Calculations on the etch step *Al + *OH + HF(g) → *Al-F + H2O(g) (HF turning OH into H2O; once the site has reacted with 1 HF) on clean α-Al2O3(1-102) surface (supercell cross-section 1.22 nm²) with rev-vdW-DF2//r2SCAN+rVV10 (remark: not checked against measurements; a better way to the gas may need less) yield an energy required to desorb the volatile reaction product of 2.22 eV.
Calculations on a Si dangling bond with three Si back-bonds in the near-interface region of Si(001) covered by HfSiO4 (0.5 Å into the Si from interface 2, the lower (001) face of Si against HfSiO4, total charge 0, reaction: Si-H + H′2 → Si-H′ + HH′) with RPBE (remark: one path at one site in one model; the same calculation in HSE06 missed its lab check) yield a forward activation energy of 2.28 eV, an Ea,rev of 2.34 eV and a reaction energy ΔEr (EFS − EIS) of -0.06 eV.
With r2SCAN+rVV10 on rev-vdW-DF2 geometries, we obtain for an ordered monolayer of the carboxylic acid C7H5F9O2 (R-COOH → RCOO* + ½ H2, R = 1H,1H,2H,2H-perfluorohexyl) on clean aluminum (111) surface (1-molecule cell, 3.63 molecules/nm²) (remark: not checked against measurements) a WF of the uncoated surface of 4.17 eV.
Calculations on the band of the Si-O stretch of OH bonded to In and Si (one mode per cell) at the reacting site after the step O-SiMe3* + InMe3 → O-InMe2* + SiMe4 (earlier: SiMe3(NMe2) binds at O-H and loses NMe2 as HNMe2) on low-cristobalite SiO2(101) (single-silanol coverage: 4.9 nm⁻²) (supercell cross-section 1.6 nm²) with DFT-PBEsol (remark: another conformer than in r2SCAN+rVV10; the product may have lower forms) yield an average bond length for the stretching mode of 1.667 Å.
With HSE06 on r2SCAN geometries, we obtain for an H atom (neighbours Ga at 1.54 Å (which has 3 O), Zn at 2.16 Å (4 O); nearest O at 2.37 and 2.79 Å) at interstitial H (charge -1; as H on metal; nearest metals Ga at 1.5 Å, Zn at 2.2 Å, Ga at 2.7 Å, Ga at 3.2 Å and Zn at 3.7 Å) in a-GaZnO (Ga:Zn = 2:1) (remark: such values missed their lab check, which had only other elements; a learned potential made the glass; usually not the lowest form at this charge) a ²H C_Q of 0.081 MHz and an EFG tensor asymmetry of 0.11.
With DFT-r2SCAN, we obtain for an O atom (bonded to 4 In; 1.97 Å from the defect) at an O vacancy holding one H (charge +1; as H on metal; the missing O was bonded to 3 In and 1 Zn; nearest metals In at 1.8 Å, In at 2.0 Å, Zn at 2.2 Å, In at 2.4 Å and In at 3.4 Å) in amorphous In-Zn oxide (In:Zn = 5:1) (remark: such values missed their lab check; a learned potential made the glass; includes a lasting rearrangement of the glass) a ¹⁷O quadrupole coupling C_Q (eQV_zz/h) of 2.50 MHz and an EFG tensor asymmetry of 0.86.
Calculations on O_i near the SiO2/Si-strained Si0.75Ge0.25(001) interface (0.9 Å into the Si0.75Ge0.25 from interface 2, bonded to 2 Si at charge 0, Fermi level at the VBM of Si0.75Ge0.25, against O2 molecules) with DFT-r2SCAN (remark: one site in one model; the defect moves or rebonds away from this site; not checked against measurements) yield an E_form(q = 0) of -3.88 eV.
With rev-vdW-DF2, we obtain for adsorbed SiH2CH3 on the Si-terminated tetragonal-phase MoSi2(112) slab with a preadsorbed N(CH3)2 coverage of 4.0 nm⁻² (cell cross-section 1.24 nm^2) a shortest bond from adsorbate Si to surface Si of 2.38 Å, a C–H bond length in the adsorbate of 1.10 Å, a C–Si bond length in the adsorbate of 1.89 Å and a Si–H bond length in the adsorbate of 1.50 Å.
With DFT-HSE06, we obtain for an O vacancy near the interface of SiO2 on Si3N4 (model 2) (z = 2.2 Å into a-SiO2 (z = 0 at interface 1), bonding neighbors: 2 Si) (remark: one site in one model) a total spin magnetic moment (q = +1) of 1 μB, a minimum Si–Si distance across the vacancy (q = +1) of 3.63 Å and a Hirshfeld spin moment of the Si atom carrying the most spin, charge state +1 of 0.60 μB.
With HISS, we obtain for a near-interface carbon interstitial in Al2O3/4H-SiC(0001) (0.6 Å into the amorphous Al2O3 from interface 2, the C face, (000-1), of 4H-SiC against Al2O3, bonded to 1 C + 1 O at charge +2, bonded to 1 Al + 1 C + 1 O at charge -4, Fermi level at the VBM of 4H-SiC, against graphite) (remark: one site in one model; includes a wider rearrangement of the stack; not converged with the cell's size; not checked against measurements) an E_form(q = -2) of 4.76 eV, an E_form(q = -3) of 7.10 eV and an E_form(q = -4) of 9.00 eV.
With DFT-HSE06, we obtain for the C-Mg pair (C_N–Mg_Si) in beta-silicon nitride (P63/m) (most stable configuration of each charge state) (remark: the supercell may bias an open shell's anisotropy; not checked against measurements) a CTL (0/-1) referenced to the valence band edge, cell volume changed hydrostatically by -1.5% of 1.595 eV, a CTL (0/-1) referenced to the valence band edge, cell volume changed hydrostatically by +1.5% of 1.589 eV, a Fermi level above EV at which the stable charge state changes between 0 and -1, with -2% biaxial strain in the (001) plane of 1.610 eV, a Fermi level above EV at which the stable charge state changes between 0 and -1, with +2% biaxial strain in the (001) plane of 1.603 eV, a thermodynamic transition level (0/-1) relative to the valence band maximum, uniaxial stress along [100] giving -1% strain, energetically preferred orientation of 1.607 eV and a thermodynamic transition level (0/-1) relative to the valence band maximum, uniaxial stress along [100] giving +1% strain, energetically preferred orientation of 1.598 eV.
With CCSD(T) with measured sublimation enthalpies, we obtain for the net process consuming one Rh(CH2CHCH2)3(g) and 3/4 (CH3)3CNH2(g) and releasing 45/16 CH3C(CH2)CH3(g) and 3/4 HCN(g) per atom of solid Rh deposited a ΔHr at 298 K of -1.07 eV.
With ωB97M-V//r2SCAN+rVV10, we obtain for the reaction ZrBr2* + 2 F* → Zr vacancy + ZrF2Br2(g) at a top Zr atom (originally bonded to 6 F; already out on the surface, 6.4 Å from its lattice site) on F-terminated m-ZrO2(-111) (18.0 F nm⁻²) (rebuilt surface geometry, in-plane cell area 1.33 nm²) (remark: not checked against measurements; the surface has many rebuilt forms, and lower ones may exist; the surface is metastable, as it has a lower form) a ΔE_des of the etch product of 2.65 eV.
With DFT-r2SCAN, we obtain for an O atom (bonded to 2 Ga and 1 Zn at 1.84 to 1.97 Å) (the higher in coupling of 2 such) in a-GaZnO (Ga:Zn = 1:1) (quenched, defect-free, sample ID 3) (remark: such values missed their lab check; a learned potential made the glass) a ¹⁷O quadrupole coupling C_Q (eQV_zz/h) of 5.99 MHz and an EFG tensor asymmetry of 0.24.
With r2SCAN ΔSCF on r2SCAN+rVV10 geometries, we obtain for a surface O atom (bonded to Zn and Ga, and to Zr of the adsorbate; 0.5 Å below the adsorbate-free surface's top heavy atom) beside the adsorbed product of the step O-Zr(C5H5)(NMe2)2* + H2O → O-Zr(C5H5)(NMe2)(OH)* + HNMe2 (earlier: ZrCp(NMe2)3 binds at O-H and loses NMe2 as HNMe2) on amorphous InGaZnO4 surface at a coverage of 6.9 OH per nm² (θ = 0.86 nm⁻²) (remark: its lab check passed, but had no case like this; one small patch, and a learned potential made the glass; the surface is metastable, as it has a lower form; the product may have lower forms) an O 1s BE (vs. E_vac of the adsorbate-free surface, one-point calibration to experiment) of 534.54 eV, an O 1s relative binding energy (substrate line set to zero) of -0.01 eV, an initial-state contribution to the substrate-referenced oxygen 1s binding-energy shift of -0.29 eV and a final-state relaxation term in BE(O 1s) − BE(substrate O 1s) of 0.28 eV.
Calculations on the reaction TaCp(NH)* + H* → Ta(NH)* + CpH* on N-terminated ε-TaN(10-11) with harmonic transition-state theory on r2SCAN+rVV10//rev-vdW-DF2 (remark: the same calculation in rev-vdW-DF2 missed its lab check on barriers; the saddle has no imaginary mode on a rigid slab; the surface itself rearranges; the saddle is only one stage's, and another may be higher; DFT didn't follow the whole path; the saddle is mainly another motion than the bond's breaking) yield a log₁₀(k1/s⁻¹), forward step, per site with θ = 1 for each adsorbed reactant, T = 200 °C of -31.5, a log₁₀(k1/s⁻¹), forward step, per site with θ = 1 for each adsorbed reactant, T = 300 °C of -23.8, a log₁₀(k1/s⁻¹), forward step, per site with θ = 1 for each adsorbed reactant, T = 400 °C of -18.4 and a base-10 logarithm of the per-site reverse rate constant in s⁻¹ at 300 °C and unit coverages of -9.7.
Calculations on the reaction Cd(OCH3)* + F* → Cd vacancy + CdF(OCH3)(g) at a top Cd atom (originally bonded to 7 F) on CdF2 (111) surface (1.50 nm^2 surface supercell) with RPBE//r2SCAN+rVV10 (remark: not checked against measurements; a state may be metastable) yield a ΔE_des of the etch product of 2.39 eV.
With r2SCAN+rVV10//rev-vdW-DF2, we obtain for the CHCCH* → CHC* + CH* step on a mixed Ni/Si-terminated NiSi(111) slab carrying 13.0 co-adsorbed O per nm² (cell cross-section 1.16 nm^2) (remark: the same calculation in rev-vdW-DF2 missed its lab check on clean surfaces' barriers; the surface itself rearranges; the layer rearranges into a lower form than its reference; the layer has a lower arrangement that the search missed; the barrier may be too high, as the path starts above the reactants' lowest state; counts from the reactant's rearranged layer; the top may be too high, as its layer is in a higher form than the reactant's; may include a further rebuilding of the surface) an ETS − EIS, with the adsorbed reactant as initial state of 2.47 eV.
Calculations on Sc-doped polar orthorhombic (Pca2_1) ZrO2 with Sc on 6.25% of cation sites, compensating vacancies on 1.56% and uncompensated vacancies on 3.12% of the O sites (no applied stress, Zr30Sc2O61 quasirandom supercell (one configuration), homogeneous reversal via polar-spacer layer interchange) with DFT (LDA) (remark: the same calculation in r2SCAN+rVV10 missed its lab check; real films switch at far lower fields) yield an Ec (intrinsic, max. path slope, forward) of 9.2 MV/cm and an intrinsic coercive field from max. dE/dP along the path, backward switching of 8.2 MV/cm.
With transition-state theory with Eckart tunneling on PW6B95-D3(BJ)//ωB97X-D3(BJ), we obtain for the gas-phase reaction of Al(CH3)2Cl with HN(CH3)2 to form Al(N(CH3)2)(CH3)Cl by proton transfer and CH4 elimination (remark: the same calculation in ωB97M-V missed its lab check on rates) a log10 of the bimolecular rate constant in cm³/(molecule·s) at 100 °C (high-pressure limit) of -16.3, a log10 of the bimolecular rate constant in cm³/(molecule·s) at 200 °C (high-pressure limit) of -16.0, a log10 of the bimolecular rate constant in cm³/(molecule·s) at 300 °C (high-pressure limit) of -15.7 and a log10 of the bimolecular rate constant in cm³/(molecule·s) at 400 °C (high-pressure limit) of -15.5.
With DFT-HSE06, we obtain for Bi on Zn's site in wurtzite ZnO (P63mc) (net spin 1 μB at charge +2 and 0 μB at charge +1) a (+/2+) CTL above the VBM of 0.40 eV and a (+/2+) CTL below the CBM of 2.14 eV.
With rev-vdW-DF2//r2SCAN+rVV10, we obtain for the reaction Ga* + 3 HCl(g) + 2 CH3CN(g) → Ga vacancy holding 3 H + GaCl3(CH3CN)2(g) at a top Ga atom (originally bonded to 3 O) on clean β-Ga2O3(010) (1.37 nm^2 surface supercell) (remark: not checked against measurements; the surface is metastable, as it has a lower form) an overall reaction energy per removed atom of -4.71 eV.
Calculations on solid Al2Mg(acac)4(OiPr)4 (molecular crystal, space group Ccce, 2 formula units per primitive cell) with rev-vdW-DF2 (remark: this method missed its lab check on differences between like compounds; probably too high, as the crystal has no thermal expansion or disorder) yield a ΔS_subl (T = 298 K, P = 1 bar) of 308 J/(mol K).
Calculations on the gas-phase dissociative electron attachment e⁻ + S(NEtMe)2 → S(NEtMe)⁻ + NEtMe with r2SCAN-D4//ωB97X-D3(BJ) (remark: not checked against measurements) yield a 0 K thermochemical threshold energy of 0.62 eV.
With DFT-HSE06, we obtain for interstitial molecular N2 in amorphous In-Ga-Zn-O with In:Ga:Zn of 2:1:3 (remark: a learned potential made the glass; not checked against measurements; a lower hop is often missed; one hop doesn't show how mobile it is) a N2 migration barrier standard deviation (lowest single hop per site, over sites next to voids, defect charge 0) of 0.58 eV.
With PBE0-D3(BJ)/SMD//B3LYP-D4 with 12 explicit outer waters, we obtain for the aqueous ligand substitution [Pt(OH)4(H2O)2] + C2H3N3 → [Pt(C2H3N3)(OH)4(H2O)] + H2O (ligand, in any protonation state: 1,2,4-triazole) (remark: not checked against measurements, and ωB97M-V/SMD's mean absolute error on binding constants is 2.5 log units) a log10 equilibrium constant (25 °C) of 8.2.
Calculations on the reaction MoCp(CO)2(NO)* → Mo(CO)2(NO)* + (Cp)* on Mo(321) precovered with 10.8 H per nm² (cell cross-section 1.67 nm^2) with harmonic transition-state theory on rev-vdW-DF2 (remark: this method missed its lab check on clean surfaces' barriers; an adsorbed state may be short-lived; the barrier may be far too high, as the path may not begin at the reactant's lowest pose; only an estimate, as no saddle converged; may be too fast, as any rise to the separated fragments isn't counted) yield a log10 of the forward rate constant in s⁻¹ at 200 °C of -15.2, a log10 of the forward rate constant in s⁻¹ at 300 °C of -10.2 and a log10 of the forward rate constant in s⁻¹ at 400 °C of -6.7.
Calculations on N at an interstitial site (N_i) in cubic indium(III) oxide (spin magnetic moments of 1 and 0 μB in charge states +4 and +3, respectively, metastable in charge state +3) with DFT-r2SCAN (remark: the same atoms are lower as another defect; one charge would lose its carrier to a band; from an extrapolated curve; such values missed their lab check) yield a Franck–Condon energy EFC in final charge state +4, from the ground-state geometry of initial charge state +3 of 1.26 eV and a Huang–Rhys factor in charge state +4, starting from the geometry of charge state +3 of 38.
With r2SCAN on HSE06 geometries, we obtain for the Be-vacancy pair (Be_B–V_N) in hexagonal boron nitride (at the measured lattice, charge -1, spin 1/2, about C2v symmetry, nucleus: N with 3 B at 1.44 to 1.45 Å, 4.09 Å from the atom with the most spin, mean of 2 alike) a CQ(¹⁴N) of -0.07 MHz and a local spin population from Voronoi analysis of 0.008 electrons.
Calculations on ZnS (zinc sulphide) (P63mc) (wurtzite, uniaxial tension along [0001], all other stress components relaxed) with RPBE yield a Cauchy stress at 11% tensile strain of 8.55 GPa, a Cauchy stress at 12.5% tensile strain of 8.29 GPa and a Cauchy stress at 15% tensile strain of 6.25 GPa.
With r2SCAN+rVV10, we obtain for the reaction Nb-O + HCl → Nb-Cl + H-O of one molecule with one Nb-O bond in amorphous Nb2O5 network (site selected for a low-lying product state, Nb–O distance 1.87 Å, first shell of 5 O for the attacked Nb and 2 Nb for the leaving O, Nb–O–Nb = 111°) (remark: this method missed its lab check on reaction energies; a learned potential made the glass; other bonds change too; the search is unsure in glasses with a metal; the molecule splits at another bond first; the attacked bond doesn't fully break) a Gibbs energy of reaction ΔrG (25 °C, all partial pressures 1 bar) of -0.42 eV, a Gibbs energy of reaction ΔrG (400 °C, all partial pressures 1 bar) of 0.18 eV and a Gibbs energy of reaction ΔrG (900 °C, all partial pressures 1 bar) of 0.94 eV.
Calculations on the Al-H pair (Al_Ge–H_i) in α-quartz germania (charge +1, spin 1/2, about C1 symmetry, nucleus: Ge with 4 O at 1.73 to 1.74 Å, 3.56 Å from the atom with the most spin) with r2SCAN on HSE06 geometries (remark: HSE06, which gave the structure, may spread the hole too far; the isotropic part lacks core polarization) yield an isotropic ⁷³Ge hyperfine constant of 2.25 MHz and a ⁷³Ge anisotropic hf coupling A_aniso (A∥ = A_iso + 2A_aniso) of -0.06 MHz.